First-principles data

amorphous InGaZnO4 (a-InGaZnO4), In atom (neighbours O at 2.04, 2.14, 2.17 and 2.51 Å; H at 1.72 Å; nearest metal Zn at 3.09 Å; 1.72 Å from the defect) at an O vacancy holding one H (charge -1; as H on metal; the missing O was bonded to 2 In and 1 Zn; nearest metals In at 1.9 Å, Zn at 2.2 Å, In at 2.2 Å, Ga at 3.3 Å and Ga at 3.6 Å)
functional: r2SCAN
remark: such values missed their lab check, which had only other elements; a learned potential made the glass; it may ionize in a larger cell; metals trap two of the electrons, and in HSE06 such forms are almost never as stable as charge +1; includes a lasting rearrangement of the glass
¹¹⁵In quadrupolar coupling constant C_Q: -342 MHz
asymmetry parameter η of the electric field gradient tensor: 0.70